Calculations on gaseous ReCp(CO)2(OH2) with ωB97M-V//PBE0-D3(BJ) yield a ground-state spin multiplicity (2S+1) of 1.
Calculations on gaseous Rh(O2CH)3⁺ (cation of: tris(formato)rhodium) with ωB97M-V//ωB97X-D3(BJ) yield a multiplicity of the electronic ground state of 2.